{"compound": "PbCdSSe", "space_group": "R3m, rhombohedral", "method": "MACE-MPA-0+D3(BJ) (machine-learned potential)", "remark": "without LO-TO splitting", "highest phonon wavenumber at q = 0 (without LO–TO splitting) [1/cm]": 206}
{"compound": "TiMoC(100) slab", "space_group": "I-4m2, tetragonal", "system": "film thickness 6.3 Å", "method": "DFT-PBEsol", "D(E) averaged from about 0.2 eV below to about 0.2 eV above E_F [states/eV per atom]": 0.785}
{"compound": "LaIn3", "space_group": "Pm-3m, cubic", "method": "DFT-PBEsol", "enthalpy of formation [eV atom⁻¹]": -0.5, "experiment": "formation enthalpy -49.94 kcal/mol (AuCu3 type, 298 K, DTA)"}
{"compound": "CuPt-ordered Ga2PAs", "space_group": "R3m", "system": "(11-20) surface, 7.8 Å film", "method": "PBEsol+D3", "CBM depth below vacuum [eV]": 4.2}